## rhombohedral Cs3AuSe in R3c
r2SCAN+rVV10 results
ΔE_f: -0.78 eV per atom

## monoclinic Li2SiO3 in C2/c
PBE results
ΔE_f: -2.35 eV per atom
lab value: Li2SiO3 (orthorhombic, Cmc21): formation enthalpy -1649.5 kJ/mol (298.15 K)

## layered LiCrO2
r2SCAN results
ΔE_f: -2.43 eV per atom

## Li2CrO3 in Fddd
r2SCAN results
ΔE_f: -2.26 eV per atom

## monoclinic Ga(OH)3 in Cc, no spin
r2SCAN+rVV10 results
ΔE_f: -1.46 eV per atom
lab value: Ga(OH)3 (phase not stated): formation enthalpy -964.4 kJ/mol (298 K)

## tetragonal Cs2NaCl in I41/amd
r2SCAN+rVV10 results
ΔE_f: -0.99 eV per atom

## tetragonal RhBeAl in P4/nmm
r2SCAN results
ΔE_f: -0.65 eV per atom

## hexagonal CeCu3Al6 in P-6m2
PBE results
ΔE_f: -0.28 eV per atom

## monoclinic KCrSnO4 in Pm
r2SCAN+U results
ΔE_f: -2.09 eV per atom

## trigonal Th2O2Se in P-3m1
r2SCAN results
ΔE_f: -3.15 eV per atom

## rhombohedral Rb3AgSe2 in R-3c
r2SCAN results
ΔE_f: -1.05 eV per atom

## rhombohedral Li2Ba3C6S4 in R-3m
r2SCAN+rVV10 results
ΔE_f: -1.19 eV per atom

## cubic K2NiVF6 in Fm-3m
r2SCAN results
ΔE_f: -2.86 eV per atom

## cubic Rb3LuF6 in Fm-3m
r2SCAN results
ΔE_f: -3.50 eV per atom

## cubic V3Re in Pm-3n
PBE results
ΔE_f: -0.18 eV per atom

## Mn2CuGa in F-43m
r2SCAN+rVV10 results
ΔE_f: -0.16 eV per atom

## RbScBr3 in P63/mmc
r2SCAN+rVV10 results
ΔE_f: -1.88 eV per atom

## BaSr2F6 in P-3m1
PBE0 results
ΔE_f: -4.08 eV per atom

## triclinic NaLu2HF6 in P1
HSE06 results
ΔE_f: -3.46 eV per atom

## tetragonal IrMoO4 in P-421m
PBE results
ΔE_f: -1.31 eV per atom

## monoclinic Bi2OSe2 in P21/c
r2SCAN+rVV10 results
ΔE_f: -0.70 eV per atom

## tetragonal W2Ge in I4/mcm
r2SCAN results
ΔE_f: 0.34 eV per atom

## monoclinic LiGeSbO4 in P21
r2SCAN+U results
ΔE_f: -1.84 eV per atom

## orthorhombic CaYAs in Pnma
PBE results
ΔE_f: -0.83 eV per atom